Within HSE, Ba on Hf's site next to N on O's site in monoclinic HfO2 (space group P21/c) (remark: Ba_Hf–N_O(0) has rearranged away from the named sites; the host may rearrange around Ba_Hf–N_O(0); the host may rearrange around Ba_Hf(0)) is found to have a binding energy for neutral defects (> 0 is attractive) of 2.64 eV.
Within HSE, Ge on Zr's site next to Hf on Zr's site in monoclinic ZrO2 (space group P21/c) is found to have a binding energy for Fermi level at the host's own trapped hole's level (> 0 is attractive) of 0.02 eV, a binding energy for E$_F$ at midgap (> 0 is attractive) of 0.01 eV, a binding energy for E$_F$ at the CBM (> 0 is attractive) of 0.02 eV and a binding energy for neutral defects (> 0 is attractive) of 0.01 eV.
Ca on Al's site next to Zn on Al's site in alpha-Al2O3 (space group R-3c) was studied in HSE (remark: the host may rearrange around Ca_Al–Zn_Al(+1)), where its binding energy for Ca$_\text{Al}^{•}$ + Zn$_\text{Al}^{×}$ → (Ca$_\text{Al}$–Zn$_\text{Al}$)$^{•}$ (> 0 is attractive) equals 1.01 eV.
Mg on Hf's site next to W on Hf's site in HfZrO4 (space group Pc) (an ordered alloy) was studied in HSE, where its binding energy for E$_F$ at midgap (> 0 is attractive) equals 0.87 eV.
Li on Ga's site next to S on O's site in β-Ga2O3 (space group C2/m) was studied in HSE, where its binding energy for E$_F$ at the CBM (> 0 is attractive) equals 0.32 eV and its binding energy for neutral defects (> 0 is attractive) equals 2.44 eV.
Within HSE, B on Si's site next to Hf on Si's site in α-quartz SiO2 (space group P3221) (remark: the host may rearrange around B_Si–Hf_Si(+1)) is found to have a binding energy for B$_\text{Si}^{•}$ + Hf$_\text{Si}^{×}$ → (B$_\text{Si}$–Hf$_\text{Si}$)$^{•}$ (> 0 is attractive) of 0.52 eV.
S on N's site next to S on N's site in wurtzite AlN (space group P63mc) was studied in PBE0, where its binding energy for S$_\text{N}^{•}$ + S$_\text{N}^{•}$ → (S$_\text{N}$–S$_\text{N}$)$^{••}$ (> 0 is attractive) equals -0.59 eV, its binding energy for S$_\text{N}^{×}$ + S$_\text{N}^{•}$ → (S$_\text{N}$–S$_\text{N}$)$^{•}$ (> 0 is attractive) equals -0.07 eV and its binding energy for S$_\text{N}^{×}$ + S$_\text{N}^{×}$ → (S$_\text{N}$–S$_\text{N}$)$^{×}$ (> 0 is attractive) equals 0.14 eV.
Within HSE, the iron–vacancy complex (Fe$_\text{Ga}$–V$_\text{Ga}$) in alpha-GaN is found to have a binding energy for Fe$_\text{Ga}^{×}$ + V$_\text{Ga}^{•}$ → (Fe$_\text{Ga}$–V$_\text{Ga}$)$^{•}$ (> 0 is attractive) of 0.22 eV, a binding energy for Fe$_\text{Ga}^{×}$ + V$_\text{Ga}^{×}$ → (Fe$_\text{Ga}$–V$_\text{Ga}$)$^{×}$ (> 0 is attractive) of 0.22 eV, a binding energy for Fe$_\text{Ga}^{×}$ + V$_\text{Ga}$′ → (Fe$_\text{Ga}$–V$_\text{Ga}$)′ (> 0 is attractive) of 0.21 eV, a binding energy for Fe$_\text{Ga}^{×}$ + V$_\text{Ga}$′′ → (Fe$_\text{Ga}$–V$_\text{Ga}$)′′ (> 0 is attractive) of 0.21 eV and a binding energy for Fe$_\text{Ga}^{×}$ + V$_\text{Ga}$′′′ → (Fe$_\text{Ga}$–V$_\text{Ga}$)′′′ (> 0 is attractive) of 0.24 eV.